First-principles data

Crystal  System  Functional  Remark  Bond dissociation energy at 0 K [eV]
the gas-phase dissociation SiCpCl2 → SiCpCl + Cl  -  ωB97M-V//ωB97X-D3(BJ)  not checked against measurements  2.42
gas-phase dissociation NiCl2(thf) → NiCl(thf) + Cl  thf: tetrahydrofuran  r2SCAN-D4//ωB97X-D3(BJ)  not checked against measurements  3.61
gas-phase dissociation n-Si4H10 → SiH3SiH2SiH2 + SiH3  parent molecule: tetrasilane  ωB97M-V//ωB97X-D3(BJ)  not checked against measurements  3.21
the gas-phase dissociation CaO → Ca + O  -  B2GP-PLYP-D3(BJ)//ωB97X-D3(BJ)  not checked against measurements  3.85
the gas-phase dissociation ZrH2F2 → ZrH2F + F  -  r2SCAN-D4//ωB97X-D3(BJ)  not checked against measurements  6.90
gas-phase dissociation n-C3F7I → n-C3F7 + I  parent molecule: heptafluoro-1-iodopropane  PBE0-D3(BJ)//ωB97X-D3(BJ)  not checked against measurements  2.10
gas-phase BCl2(NH2) fragmentation yielding BCl2 and NH2  -  ωB97M-V//ωB97X-D3(BJ)  not checked against measurements  5.87
gas-phase Pt(OH)2 fragmentation yielding Pt(OH) and OH  -  r2SCAN-D4//ωB97X-D3(BJ)  not checked against measurements; a ground state's spin is unsure  3.69
gas-phase AlCl(OSiH3) fragmentation yielding AlCl and SiH3O  -  ωB97M-V//ωB97X-D3(BJ)  not checked against measurements  3.47
the gas-phase dissociation SiH3(vinyl) → SiH3 + C2H3  -  r2SCAN-D4//ωB97X-D3(BJ)  not checked against measurements  3.75
gas-phase dissociation pyrrolidine → C4H8N (SMILES [CH]1CCCN1) + H  -  PBE0-D3(BJ)//ωB97X-D3(BJ)  not checked against measurements  3.62
gas-phase SiF(OH)3 fragmentation yielding SiF(OH)2 and OH  -  B2GP-PLYP-D3(BJ)//ωB97X-D3(BJ)  not checked against measurements  5.83
the gas-phase dissociation TiMeCl2 → TiMeCl + Cl  -  ωB97M-V//ωB97X-D3(BJ)  not checked against measurements  4.73
gas-phase dissociation Si(NMe2)3(OMe) → Si(NMe2)3 + OCH3  -  B2GP-PLYP-D3(BJ)//ωB97X-D3(BJ)  not checked against measurements  5.18
gas-phase dissociation Sn(vinyl) → Sn + C2H3  -  PBE0-D3(BJ)//ωB97X-D3(BJ)  not checked against measurements; an atom's spin-orbit lowering may be too small  2.61
gas-phase Ni(CO)2(N2) fragmentation yielding Ni(CO)2 and N2  -  B2GP-PLYP-D3(BJ)//ωB97X-D3(BJ)  not checked against measurements  0.92